Calculated properties

compound, symmetry, case, method, remark, result
Li3WO4(OH), "P63mc, No. 186", (10-10) surface plane, r2SCAN, may be polar, specific surface energy 1.40 J/m2
NaLi2B3C3, "Pnma, No. 62", -, r2SCAN, -, G-modulus 122 GPa; Young's modulus 288 GPa
Hg4PoTe3, "P3121, No. 152", -, r2SCAN+rVV10, -, magnetization M 0.00 μB/atom
Y-Mn-Al compound YMnAl4, "F-43m, No. 216", "double counting: fixed, bands: pbesol, kelvin: 600", "PBEsol+DMFT at 600 K with a fixed double counting, paramagnetic", -, "Eg (DMFT, paramagnetic) 0.0 eV; maximum persistent local magnetic moment along one axis in the paramagnetic state (DMFT) 3.56 μB; largest unscreened (instantaneous) local moment along one axis within DMFT 3.71 μB"
La2PdIrO6 (lanthanum palladium iridium oxide), "P21/c, No. 14", -, r2SCAN, -, magnetization M 0.00 μB/atom
Li2Ti3VN6 (lithium titanium vanadium nitride), "C2/m, No. 12", -, PBEsol, -, volume 8.8 A^3/atom
La-Nb-Ag compound La2NbAg, "Pmma, No. 51", -, r2SCAN, -, calculated band-gap energy 0.00 eV
Cu4Si3 (copper silicide), "Amm2, No. 38", -, r2SCAN, -, formation energy 0.00 eV per atom